Q: What does PBEsol give for Mg3ZnSe4 (space group P-43m)?
A: The bulk modulus B_0 is 52 GPa.

Task: estimate the BLYP result for BaCa3Zn2 (space group P4mm).
Answer: bulk modulus B_0 27 GPa

Q: What does SevenNet-l3i5 (machine-learned potential) give for Ti6CSb2 (space group P-62m)?
A: The bulk modulus B_0 is 140 GPa.

Task: estimate the SevenNet-l3i5 (machine-learned potential) result for Ti4Nb3MoN4 (space group I4mm) (remark: doubtful: it relaxed to a cell whose proportions differ from the given one's by over 8%).
Answer: bulk modulus B_0 190 GPa

Q: What does HISS give for SrThF6 (space group Fm-3m)?
A: The bulk modulus B_0 is 47 GPa.

Q: What does MACE-MPA-0 (machine-learned potential) give for Y4CNO2 (space group I4/mmm)?
A: The bulk modulus B_0 is 147 GPa.

Q: What does HSE06 give for Li5CdCu4 (space group Cmmm)?
A: The bulk modulus B_0 is 35 GPa.

Q: What does HSE06 give for ScAgCuSn (space group F-43m)?
A: The bulk modulus B_0 is 95 GPa.